Task: estimate the HISS result for interstitial hydrogen in low-density amorphous InGaZnO4 (5.24 g/cm³) (168-atom supercell, sample 4) (remark: a learned potential made the glass; not checked against measurements).
Answer: E_CBM − ε(+1/-1) for the lowest-energy site at each q (hydride only at q = -1) -0.37 eV and thermodynamic (+1/-1) level measured downwards from the conduction band minimum, with the site optimized separately for each charge state -0.03 eV

Q: What does RPBE//r2SCAN+rVV10 give for an inhibitor layer of C6H6 (bound by C6H6 → C6H5* + ½ H2) on bare W(110) (1.48 nm² cell) (remark: r2SCAN+rVV10 missed its lab check on layers' densities and losses)?
A: The mean reaction energy of the molecules added between 0 and 0.7 per nm² is -0.30 eV, the mean reaction energy of the molecules added between 0.7 and 1.3 per nm² is -0.24 eV, the mean reaction energy of the molecules added between 1.3 and 2 per nm² is -0.23 eV, the mean reaction energy of the molecules added between 2 and 2.7 per nm² is 1.34 eV and the mean reaction energy of the molecules added between 2.7 and 3.4 per nm² is 1.72 eV.

Q: What does ωB97M-V//ωB97X-D3(BJ) give for gas-phase fragmentation of the WClBr3⁻ anion to Br⁻ and neutral WClBr2 (remark: not checked against measurements)?
A: The ΔE of dissociation at 0 K is 2.33 eV.

Task: estimate the scalar-relativistic MP2 result for a free pair of neutral cobalt and selenium atoms (spin-polarized (unrestricted), lowest state found) (remark: unlike r2SCAN's).
Answer: net number of unpaired spins at a separation of 1 Å 1, net number of unpaired spins at a separation of 1.5 Å 1 and net number of unpaired spins at a separation of 1.6 Å 1